| compound | space group | system | theory | remark | substitutional energy [eV] |
|---|---|---|---|---|---|
| TiTa6W | #200 | Zr_W, 1 in 4 | r2SCAN | - | 0.65 |
| RbC2N2I3 | #59 | Te_I (1-fold site), 1 in 12 | HSE06 | - | 0.99 |
| Sc9In3O2 | #164 | S_O, 1 in 4 | SevenNet-0 (machine-learned potential) | - | 2.90 |
| In4Ga4SeTe7 | #6 | Si_Ga (site 2 of 4), 1 in 8 | HSE06+D3(BJ) | doubtful: it includes the strain energy of another functional's geometry | 1.94 |
| rutile ruthenia | - | Br_O, 1 in 16 | SevenNet-l3i5 (machine-learned potential) | - | 2.94 |
| zinc metavanadate (ZnV2O6) | #5 | Pd_Zn, 1 in 4 | AM05 | doubtful: it includes the strain energy of another functional's geometry | 2.31 |
| HfNb2Mo | #216 | Ta_Hf, 1 in 8 | mBEEF | doubtful: it includes the strain energy of another functional's geometry | -0.36 |
| Ti2As | #62 | Sn_As, 1 in 8 | r2SCAN | - | 2.35 |
| TiCo6P4 | #187 | Cl_P (6-fold site), 1 in 12 | HSE06 | - | 3.35 |
| gamma-Nb4N3 | #139 | Mg_Nb (4-fold site), 1 in 20 | PBEsol | - | 1.22 |
| Ti2WMoTe8 | #25 | Cr_Mo, 1 in 4 | r2SCAN+rVV10 | doubtful: it includes the strain energy of another functional's geometry | -0.19 |
| Y4AgIn | P4/mmm | Pt substituting for Ag, 1 in 4 | PET-OMat-S (machine-learned potential) | - | -1.68 |